At the r²SCAN level, LaY5Ag6 (Cmmm) shows an interband ε2 (0.5 eV) of 61, an interband ε2 (0.75 eV) of 50, an interband ε2 (1 eV) of 27, an interband ε2 (1.25 eV) of 12, an interband ε2 (1.5 eV) of 8.2 and an interband ε2 (2 eV) of 7.2. At the r2SCAN+U+rVV10 level, VO2Te (No. 12) shows an interband ε2 (3 eV) of 2.8 and an interband ε2 (5 eV) of 3.7. According to r²SCAN, Y4ZnInAl2 (No. 166) has an interband ε2 (3 eV) of 15 and an interband ε2 (5 eV) of 4.4. At the r²SCAN level, YIr2PdB (P4/mmm) shows an interband ε2 (0.5 eV) of 21, an interband ε2 (0.75 eV) of 25, an interband ε2 (1 eV) of 31, an interband ε2 (1.25 eV) of 21, an interband ε2 (1.5 eV) of 19 and an interband ε2 (2 eV) of 22. At the r²SCAN level, Sc3Cu2Zn9 (No. 71) shows an interband ε2 (0.5 eV) of 91, an interband ε2 (0.75 eV) of 51, an interband ε2 (1 eV) of 38, an interband ε2 (1.25 eV) of 36, an interband ε2 (1.5 eV) of 23 and an interband ε2 (2 eV) of 11. At the r²SCAN level, TaRu2Rh (No. 123) shows an interband ε2 (0.5 eV) of 78, an interband ε2 (0.75 eV) of 49, an interband ε2 (1 eV) of 36, an interband ε2 (1.25 eV) of 30, an interband ε2 (1.5 eV) of 26 and an interband ε2 (2 eV) of 26. According to r²SCAN, ScZr2NiAu2Al3 (No. 38) has an interband ε2 (3 eV) of 13 and an interband ε2 (5 eV) of 8.8. According to r²SCAN, SrPt2Al2 (I4/mmm) has an interband ε2 (3 eV) of 4.9 and an interband ε2 (5 eV) of 3.9. According to r²SCAN, LiAgAl (No. 156) has an interband ε2 (0.5 eV) of 11, an interband ε2 (0.75 eV) of 38, an interband ε2 (1 eV) of 27, an interband ε2 (1.25 eV) of 14, an interband ε2 (1.5 eV) of 10 and an interband ε2 (2 eV) of 18. At the r²SCAN level, Hf8C2N3 (No. 12) shows an interband ε2 (0.5 eV) of 44, an interband ε2 (0.75 eV) of 32, an interband ε2 (1 eV) of 27, an interband ε2 (1.25 eV) of 21, an interband ε2 (1.5 eV) of 20 and an interband ε2 (2 eV) of 15. According to r²SCAN, TiW3N4 (Pm-3m) has an interband ε2 (0.5 eV) of 217, an interband ε2 (0.75 eV) of 67, an interband ε2 (1 eV) of 35, an interband ε2 (1.25 eV) of 22, an interband ε2 (1.5 eV) of 16 and an interband ε2 (2 eV) of 7.0. According to r²SCAN, Ca2Zn15In2 (No. 166) has an interband ε2 (3 eV) of 15 and an interband ε2 (5 eV) of 3.3. According to r²SCAN, Hf (No. 166) has an interband ε2 (3 eV) of 14 and an interband ε2 (5 eV) of 7.0. According to r²SCAN, K2Ag2Au (No. 71) has an interband ε2 (3 eV) of 2.9 and an interband ε2 (5 eV) of 2.8. According to r²SCAN, Ti8MoSi2 (C2/m) has an interband ε2 (0.5 eV) of 84, an interband ε2 (0.75 eV) of 53, an interband ε2 (1 eV) of 41, an interband ε2 (1.25 eV) of 35, an interband ε2 (1.5 eV) of 30 and an interband ε2 (2 eV) of 22. According to r²SCAN, Ba3Pd2Ga4 (No. 187) has an interband ε2 (3 eV) of 8.1 and an interband ε2 (5 eV) of 5.8. At the r²SCAN level, NdRhIn5 (No. 123) shows an interband ε2 (0.5 eV) of 33, an interband ε2 (0.75 eV) of 31, an interband ε2 (1 eV) of 28, an interband ε2 (1.25 eV) of 24, an interband ε2 (1.5 eV) of 25 and an interband ε2 (2 eV) of 25. According to r2SCAN+rVV10, LaYSb2 (R-3m) has an interband ε2 (3 eV) of 11 and an interband ε2 (5 eV) of 9.3. According to r²SCAN, Ti2CoNi9 (No. 123) has an interband ε2 (0.5 eV) of 47, an interband ε2 (0.75 eV) of 39, an interband ε2 (1 eV) of 56, an interband ε2 (1.25 eV) of 55, an interband ε2 (1.5 eV) of 59 and an interband ε2 (2 eV) of 35. At the r²SCAN level, NbFeRh6 (No. 123) shows an interband ε2 (0.5 eV) of 76, an interband ε2 (0.75 eV) of 69, an interband ε2 (1 eV) of 65, an interband ε2 (1.25 eV) of 57, an interband ε2 (1.5 eV) of 50 and an interband ε2 (2 eV) of 47. According to r²SCAN, Ti3WGa2 (No. 123) has an interband ε2 (3 eV) of 17 and an interband ε2 (5 eV) of 15. According to r²SCAN, Hf2CuN (No. 63) has an interband ε2 (3 eV) of 11 and an interband ε2 (5 eV) of 7.0. According to r²SCAN, Pd5Zn2Sb (Fmm2) has an interband ε2 (0.5 eV) of 129, an interband ε2 (0.75 eV) of 76, an interband ε2 (1 eV) of 36, an interband ε2 (1.25 eV) of 28, an interband ε2 (1.5 eV) of 23 and an interband ε2 (2 eV) of 17. At the r²SCAN level, Cu3SiSe4 (No. 121) shows an interband ε2 (0.5 eV) of 24, an interband ε2 (0.75 eV) of 7.1, an interband ε2 (1 eV) of 3.5, an interband ε2 (1.25 eV) of 1.5, an interband ε2 (1.5 eV) of 1.0 and an interband ε2 (2 eV) of 0.41. According to r²SCAN, BaPd2PtIn4 (No. 166) has an interband ε2 (0.5 eV) of 46, an interband ε2 (0.75 eV) of 40, an interband ε2 (1 eV) of 29, an interband ε2 (1.25 eV) of 21, an interband ε2 (1.5 eV) of 19 and an interband ε2 (2 eV) of 9.9. At the r²SCAN level, BaNiZn (No. 62) shows an interband ε2 (0.5 eV) of 72, an interband ε2 (0.75 eV) of 36, an interband ε2 (1 eV) of 25, an interband ε2 (1.25 eV) of 18, an interband ε2 (1.5 eV) of 17 and an interband ε2 (2 eV) of 12. According to r²SCAN, Fe2CoRh (No. 123) has an interband ε2 (3 eV) of 24 and an interband ε2 (5 eV) of 5.8. At the r²SCAN level, Ca2PdIn6 (P-3m1) shows an interband ε2 (3 eV) of 12 and an interband ε2 (5 eV) of 4.7. At the r²SCAN level, Sr4Ag2Ga (No. 166) shows an interband ε2 (3 eV) of 4.8 and an interband ε2 (5 eV) of 3.8. At the r²SCAN level, RhIrPt2 (No. 99) shows an interband ε2 (0.5 eV) of 226, an interband ε2 (0.75 eV) of 127, an interband ε2 (1 eV) of 86, an interband ε2 (1.25 eV) of 51, an interband ε2 (1.5 eV) of 38 and an interband ε2 (2 eV) of 27. According to r²SCAN, YRh6Si4 (No. 187) has an interband ε2 (3 eV) of 15 and an interband ε2 (5 eV) of 8.8. At the r²SCAN level, La2Mg2Rh4B (I4/mmm) shows an interband ε2 (0.5 eV) of 46, an interband ε2 (0.75 eV) of 34, an interband ε2 (1 eV) of 25, an interband ε2 (1.25 eV) of 22, an interband ε2 (1.5 eV) of 19 and an interband ε2 (2 eV) of 21.